S2 Ta1 (P6₃/mmc, #194), keeping the TaSe₂ lattice by PBE+D3(BJ) → density of states N(E) averaged over approximately EF ± 0.2 eV 0.813 states/eV per atom